Calculations on LaIrAl4Si2 (P4/mmm) with r2SCAN meta-GGA yield an E_f of -0.7 eV per atom. Calculations on BaHo2NiO5 (P4/mbm) with r2SCAN meta-GGA yield an E_f of -3.1 eV per atom. With r2SCAN meta-GGA, we obtain for PtZrSc (No. 129) an E_f of -0.8 eV per atom. Calculations on BiAsO4 (I41/a) with r2SCAN meta-GGA yield an E_f of -1.4 eV per atom. Measurements on BiAsO4 (phase not stated) find a formation enthalpy of -795.21 kJ/mol, or -1.3736 eV/atom (298.15 K). With r2SCAN+D4, we obtain for 1T-GeI2 an E_f of -0.3 eV per atom. Measurements on GeI2 (P-3m1) find a formation enthalpy of -0.30403 eV/atom (298 K). With r2SCAN meta-GGA, we obtain for RhLaSb (No. 216) an E_f of -1.0 eV per atom. With r2SCAN meta-GGA, we obtain for Au2CaS2 (No. 141) an E_f of -1.0 eV per atom. With r2SCAN meta-GGA, we obtain for CaCsPO4 (No. 173) an E_f of -2.8 eV per atom.